{"compound": "Pd3Si", "space_group": "I-4", "method": "r²SCAN", "R at λ = 450 nm [%]": 49, "R at λ = 550 nm [%]": 53, "R at λ = 633 nm [%]": 58, "R at λ = 650 nm [%]": 59}